With HSE, we obtain for C9H13N3O5 (space group P21) a calculated band gap E$_g$ of 5.69 eV.

With r2SCAN+rVV10, we obtain for C13H13N3O6 (space group P-1) a ⟨q$_{Bader}$⟩(C) of 0.28 e, a ⟨q$_{Bader}$⟩(H) of 0.10 e, a ⟨q$_{Bader}$⟩(O) of -0.73 e and a ⟨q$_{Bader}$⟩(N) of -0.18 e.

With r²SCAN, we obtain for La$_2$RhCu$_3$ (space group Pmm2) a ⟨q$_{Bader}$⟩(La) of 1.48 e, a ⟨q$_{Bader}$⟩(Rh) of -1.19 e and a ⟨q$_{Bader}$⟩(Cu) of -0.59 e.

With HSE, we obtain for Ag$_8$TeSe$_2$ (space group Cm) a calculated E$_g$^SOC of 0.00 eV.

With r2SCAN+rVV10 shifted to the HSE06 gap, we obtain for AgBiSnS$_4$ (space group Imma) a calculated E$_{onset}$ − E$_g$ of 0.91 eV, an energy at which direct absorption first reaches 10 per micrometre of 2.10 eV, a direct optical absorption coefficient α at λ = 589 nm of 10 per μm and an ideal solar cell efficiency η (thickness L = 0.5 μm, direct absorption) of 10.2 %.

With r2SCAN+U, we obtain for Sr3Fe2GeO9 (space group P-3m1) an absorption cross section per unit volume of a small sphere in water from 400 to 700 nm of 16 μm²/μm³ and an absorption cross section per unit volume of a small sphere in water from 700 to 1350 nm of 11 μm²/μm³.

Calculations on Ti$_2$Ni$_2$Pt (space group P4/mbm) with r²SCAN yield a density of states at the Fermi level with spin-orbit coupling of 0.57 per eV per atom and a cohesion energy calculated with SO coupling of 5.37 eV atom⁻¹.

Calculations on Ac3WO7 (space group Cmcm) with r2SCAN+U yield a ⟨q$_{Bader}$⟩(Ac) of 2.27 e, a ⟨q$_{Bader}$⟩(W) of 2.87 e and a ⟨q$_{Bader}$⟩(O) of -1.38 e.